First-principles data

r2SCAN run on Hf4AuS8 (I-4m2), neutral Au-on-Hf antisite, 26-atom cell finished: density of states within about 0.4 eV of the Fermi level = 0.147 states/eV per atom
r2SCAN run on Ti4Pt4GeSi3 (I-42m), neutral Cu interstitial, 24-atom cell, from the pure elements finished: formation energy = 1.6 eV
vdW-DF-C09 run on K3NiO2 (P41212) finished: largest spin moment on one atom = 0.737 μB
MACE-MPA-0+D3(BJ) (machine-learned potential) run on KO (potassium peroxide) (Cmce, No. 64), (110) surface, 9.6-Å-thick slab finished: surface energy = 0.5 J/m2
MGGAC run on Ru₅NbTa₂Ti₂ (P4/mmm, No. 123), (101) surface, 12.0-Å-thick slab finished: work function = 3.8 eV
r2SCAN run on Mo₂VTiO₆ (R3, No. 146) (remark: doubtful: the cells may differ in a second way, such as a distortion that only some of them made, so their differences needn't come from the stated change) finished: lattice constant a = 5.022 Å, lattice constant c = 14.75 Å
r²SCAN+rVV10 run on MnPdCaGe₂ (I4̄m2, No. 119), (100) surface, 4.1-Å-thick slab finished: work function = 3.6 eV
PBEsol run on Au4In2SnSb (I4/mmm), (100) surface, 5.6 Å film finished: surface energy = 0.5 J/m2